Computed values

With DFT-r2SCAN, we obtain for MgBeZn4Se6 [P3m1, #156] a mean electron mass of 0.16 electron masses. With r2SCAN+D3(BJ), we obtain for Al3As2Sb [P3m1, #156] a mean electron mass of 0.33 electron masses. Calculations on ordered Sn0.5Ge0.25Si0.25O2 [C2/m, #12] with mBJ yield a mean electron mass of 0.32 electron masses. With vdW-DF2, we obtain for ordered Sr0.5Ba0.5O2 [C2/m, #12] (remark: doubtful) a mean electron mass of 0.86 electron masses.